When Y6Ge3Se2S in C2/m, No. 12 is calculated with PBEsol (remark: without LO-TO splitting), the ω_max(Γ) is 227 1/cm.

We ran PET-MAD-S 1.6 (machine-learned potential) on TaIrSi in F-43m (-4.5% uniaxial strain along [111], other dimensions held) (remark: without LO-TO splitting) and found that its ω_max(Γ) is 347 1/cm.

When In3Al2P4Sb in R3m, No. 160 is calculated with PBEsol (remark: without LO-TO splitting), the ω_max(Γ) is 433 1/cm.

We ran rVV10 on the magnesium vanadium iodide MgVI4 in R-3m, No. 166 (+3.6% uniaxial strain along [11-20]) (remark: without LO-TO splitting) and found that its ω_max(Γ) is 262 1/cm.